Computed values

Ge4Sr3Zn2 (space group C2/m)
functional: r²SCAN
permittivity at 633 nm (ε1): 12
permittivity at 633 nm (ε2): 14

Tl2Np2O7 (space group C2/m)
functional: r²SCAN
net magnetic moment: 0.0 μB per atom

La3O4At (space group P4/mmm)
functional: HSE06
calculated band gap: 3.8 eV

In8Sb (space group I4/mmm)
functional: r²SCAN
permittivity at 633 nm (ε1): -37
permittivity at 633 nm (ε2): 22